Simulation summary

- C2 Ta1 V1 in No. 123: LDA (remark: doubtful: it includes the strain energy of another functional's geometry) formation energy from the elements -0.53 eV/atom